A Ni dopant on a Cu site (site 2 of 3) in MnPd4Cu3 (space group P4/mmm) (1 in 12) was studied in DFT-r2SCAN (remark: not the ground state), where its density of states within about 0.4 eV of the Fermi energy equals 0.400 states/eV per atom, its spin polarization P close to the Fermi level equals -17.44 %, its total spin moment per cell equals 20 μB and its maximum site-projected spin moment equals 4.210 μB.
Cl substituting for Se in K2AgVSe4 (space group Fddd) (1 in 16) was studied in r2SCAN+rVV10, where its total spin moment per cell equals 1 μB and its maximum site-projected spin moment equals 1.029 μB.
The (110) face of CaMg2Ir (space group Cmcm) (11.7 Å film) was studied in v2-sregTM (remark: doubtful), where its density of states within about 0.2 eV of the Fermi energy equals 0.544 states/eV per atom.
Within DFT-r2SCAN, Ba2Cu2TeSe2 (space group P-1) is found to have an atomic volume of 28.7 A^3/atom.
Within DFT-r2SCAN, the (101) face of Lu2MoO6 (space group I-42m) (7.7 Å film) is found to have a conduction band minimum below the vacuum level of 3.13 eV.
Neutral C on the N site in MnHgC4N4S4 (space group P1) (28-atom cell) was studied in r2SCAN+rVV10, where its total spin moment per cell equals 9 μB and its maximum site-projected spin moment equals 4.120 μB.
Within DFT-r2SCAN, a Cr dopant on a vanadium site (next to 1 Rh and 13 V) in V7Rh (space group I4/mmm) (1 in 28) is found to have a density of states within about 0.4 eV of the Fermi energy of 0.924 states/eV per atom.
Ga substituting for Hf in 1T-HfSe2 (space group P-3m1) (11.1% Ga) was studied in SCAN+rVV10, where its calculated width of the largest electronic gap close to EF equals 0.398 eV and its calculated HOMO-LUMO gap equals 0.000 eV. When undoped HfSe2 (P-3m1) is measured, the band gap is 1.1 eV.
The (110) face of Ge4C (space group C2/m) (14.4 Å film) was studied in DFT-PBEsol (remark: doubtful: the gap is so narrow that the bands may be crossed or inverted), where its calculated smallest valence-to-conduction band gap at the same k-point equals 0.169 eV.
Within optB88-vdW, NbW6Mo (space group P4/mmm) is found to have a density of states within about 0.4 eV of the Fermi energy of 0.451 states/eV per atom.
Within DFT-HSE06, the (101) surface of TiNb2Ga2 (space group P4/mbm) (12.4 Å film) is found to have a density of states within about 0.2 eV of the Fermi energy of 0.465 states/eV per atom.
AgCuIn2Se4 (space group I-42m) was studied in DFT-PBEsol, where its formation energy from the elements equals -0.38 eV atom⁻¹.
Within GLLB-SC, Ga2GeS (space group I-42d) is found to have a calculated smallest valence-to-conduction band gap at the same k-point of 1.439 eV.
Within DFT-r2SCAN, the (11-20) face of ordered Cd0.75Hg0.25S0.5Te0.5 (space group P3m1) (8.7 Å film) is found to have a surface energy σ of 0.19 J m-2.
The (001) face of BaSO4 (space group Pnma) (10.7 Å film) was studied in HSE12, where its calculated band gap equals 7.27 eV.
A thin (010)-oriented layer of Ta3Mo2Rh (about 13 Å thick ({110} on the underlying cubic axes), with W for the outermost Mo) was studied in DFT-PBEsol, where its avg. NN distance rNN equals 2.709 Å, its separation of the outermost nuclei along the surface normal equals 11.10 Å and its dNN between a substituted site and the rest of the film equals 2.659 Å.
Within DFT (LDA), the (001) face of Cu2Al (space group Cmcm) (10.6 Å film) is found to have a density of states within about 0.2 eV of the Fermi energy of 0.287 states/eV per atom.
Within r2SCAN50, the neutral Ag vacancy (4-fold site) in Ag2CoAlF7 weberite (44-atom cell) is found to have a calculated HOMO-LUMO gap of 4.289 eV, a total spin moment per cell of 13 μB and a maximum site-projected spin moment of 3.562 μB.
A two-dimensional crystal of Hf2ZrS3Se3 (space group P31m) (3 layers) was studied in mTASK, where its calculated band gap equals 1.54 eV.
Fr3RbCuAg3 (space group Fmmm) was studied in DFT-HSE06, where its calculated band gap equals 0.00 eV.
VNi (space group Cmmm) was studied in PET-OMat-S (machine-learned potential), where its atomic volume equals 12.0 A^3/atom.
The (100) surface of Mg2ZnN2 (space group C2/m) (9.3 Å film) was studied in DFT-r2SCAN, where its calculated band gap equals 1.33 eV.
The (010) face of CsNa2H2F (space group Immm) (6.9 Å film) was studied in DFT-r2SCAN, where its conduction band minimum below the vacuum level equals 0.44 eV.
The (010) face of Rb2HOCl (space group P2_1/m) (4.4 Å film) was studied in DFT-HSE06, where its conduction band minimum below the vacuum level equals 1.14 eV.